Calculated properties

Compound  Method  Remark  Energy of the substitutional O above the most stable state of O there [eV]  Energy of the interstitial O above the most stable state of O there [eV]
O diffusion along the Σ9 (114)[1-10] symmetric tilt grain boundary in fcc Rh  r2SCAN meta-GGA  this method missed its lab check  0.80  0.00